Calculated properties

TaTi2C3 (Immm) by PET-OMat-S (machine-learned potential) => formation energy from the elements -0.86 eV atom⁻¹
ZnHgS2 (P3m1) by DFT (PBEsol) => calculated density 6.170 g cm⁻³, average nearest-neighbor distance ⟨dNN⟩ 2.378 Å, a 3.949 Å, lattice parameter c 6.579 Å, mean distance between the zinc site and the 4 closest atoms 2.364 Å